CuCo in P-6m2, hexagonal (+2% uniaxial deformation along [11-20]) was studied in CHGNet 0.3.0 (machine-learned potential), where its energy difference ΔE with respect to the unstrained lattice equals 1.215 meV per atom and its uniaxial stress (tension positive) equals 1.776 GPa. SnTiBa2O6 in P4/mmm, tetragonal (+1% uniaxial deformation along [001]) was studied in PBEsol, where its energy difference ΔE with respect to the unstrained lattice equals 0.887 meV per atom and its uniaxial stress (tension positive) equals 2.339 GPa. Within CHGNet 0.3.0 (machine-learned potential), Nb2O5 in Pbam, orthorhombic (-0.5% uniaxial deformation along [010]) (remark: doubtful: it relaxed to a cell whose proportions differ from the given one's by over 8%) is found to have an energy difference ΔE with respect to the unstrained lattice of 0.019 meV per atom and a uniaxial stress (tension positive) of -0.061 GPa. Within PET-OMAD-S (machine-learned potential), a nanosheet of W2S3Se (+4% uniaxial strain along the shortest lattice vector) is found to have an energy difference ΔE with respect to the unstrained lattice of 18.04 meV per atom and an in-plane uniaxial stress (+ tensile, − compressive) of 4.842 N/m. epsilon-InSe (+2% biaxial strain parallel to (0001), zero out-of-plane strain) was studied in PET-OMAD-S+D3(BJ) (machine-learned potential), where its energy difference ΔE with respect to the unstrained lattice equals 6.426 meV per atom and its mean in-plane stress σ_∥ (positive = tensile) equals 1.749 GPa. Al3P2As in P3m1, trigonal (-1% uniaxial deformation along [0001]) was studied in PBEsol, where its energy difference ΔE with respect to the unstrained lattice equals 0.948 meV per atom and its uniaxial stress (tension positive) equals -1.389 GPa. Within SCAN, CaCl2 in Fm-3m, cubic (applied [110]–[001] shear of +1.12%) is found to have an energy difference ΔE with respect to the unstrained lattice of -0.491 meV per atom and a shearing stress (τ) of 0.051 GPa. Within PBEsol, a nanosheet of NbLuS6 (uniaxial strain of +1.5% in the sheet plane, transverse to the shortest primitive vector) is found to have an energy difference ΔE with respect to the unstrained lattice of 1.221 meV per atom and an in-plane uniaxial stress (+ tensile, − compressive) of 1.327 N/m.